Formula & Space group & Case & Theory & Remark & Quadrupolar coupling constant of ⁹¹Zr [MHz] \\
\hline
HZO & Pc, No. 7 & W_Hf-C_O pair, polar orthorhombic phase, Hf and Zr in alternate (001) planes, charge -1, spin 1/2, on the O site with 1 Hf and 2 Zr at a mean 2.11 Å, about C1 symmetry, nucleus: Zr with 7 O at 2.04 to 2.24 Å, 3.41 Å from the atom with the most spin & DD-PBE0 on HSE06 geometries & not checked against measurements & -19.3 \\
baddeleyite (zirconia) & - & V_O-Ga_Zr pair, charge -2, spin 1/2, on the O site with 3 Zr at a mean 2.09 Å, about C1 symmetry, nucleus: Zr with 7 O at 2.09 to 2.27 Å, 3.36 Å from the atom with the most spin & r2SCAN on HSE06 geometries & not checked against measurements & -21.0 \\